Simulation summary

We ran r2SCAN + Kubo-Greenwood on PBEsol geometries on random substitution of tantalum by zinc in Ta (tantalum) in Im-3m (3.0 per 100 lattice sites, atoms at rest, averaged over directions) and found that its residual resistivity ρ0 is 15.3 micro-ohm cm and its concentration-normalised residual resistivity of the defects is 5.1 μΩ cm per % of sites.
When random substitution of molybdenum by niobium in Mo (molybdenum) in Im-3m (6.0 per 100 lattice sites, atoms at rest, averaged over directions) is calculated with PBEsol + Kubo-Greenwood (remark: the extrapolation to zero broadening is over 20% unsure), the residual resistivity ρ0 is 1.9 micro-ohm cm and the concentration-normalised residual resistivity of the defects is 0.32 μΩ cm per % of sites.